Simulation summary

With r2SCAN meta-GGA, we obtain for MnFePdSi in F-43m a density of states within about 0.2 eV of the Fermi level of 0.300 states/eV per atom, a mean Fermi velocity of 5.446 10⁵ m/s, a spin polarisation near the Fermi level of 88.34 % and a largest spin moment on one atom of 3.417 μB.
With DFT (PBEsol), we obtain for rutile VO2 a density of states within about 0.2 eV of the Fermi level of 0.502 states/eV per atom, a spin polarisation near the Fermi level of 82.20 % and a largest spin moment on one atom of 0.795 μB.
Calculations on the (100) surface of TiIrO4 in Cmmm (6.4 Å film) with DFT (PBE) yield a density of states within about 0.2 eV of the Fermi level of 0.508 states/eV per atom.
With rSCAN, we obtain for a (010)-oriented surface of monoclinic TaTiSi4 in P2_1/m (d_slab = 7.2 Å) a density of states within about 0.2 eV of the Fermi level of 0.377 states/eV per atom.
Calculations on a (110)-oriented surface of orthorhombic Ag2La in Imma (d_slab = 6.0 Å) with DFT (PBEsol) yield a density of states within about 0.2 eV of the Fermi level of 0.961 states/eV per atom.
Calculations on tetragonal PbPd2Y2 in P4/mbm with rev-vdW-DF2 (remark: doubtful) yield a density of states within about 0.2 eV of the Fermi level of 0.568 states/eV per atom.
Calculations on a (001)-oriented surface of orthorhombic NiCoFe2 in Cmcm (d_slab = 4.0 Å) with DFT (PBEsol) yield a density of states within about 0.2 eV of the Fermi level of 0.822 states/eV per atom, a spin polarisation near the Fermi level of -63.16 % and a largest spin moment on one atom of 2.844 μB.
Calculations on a (10-10)-oriented surface of trigonal Ni2Ge3 in P-3m1 (d_slab = 10.5 Å) with DFT (PBE) yield a density of states within about 0.2 eV of the Fermi level of 0.523 states/eV per atom.